r2SCAN+rVV10 run on Cu2Sr3O4Br2 (space group I4/mmm) finished: electron effective mass m* = 0.96 m0
r2SCAN+U run on Cr3Mg2O8 (space group P63mc) finished: electron effective mass m* = 4.80 m0
r2SCAN+U run on VNbF6 (space group Fm-3m) finished: electron effective mass m* = 6.20 m0
r2SCAN+rVV10 run on Ba2SeBr2 (space group R-3m) finished: electron effective mass m* = 0.72 m0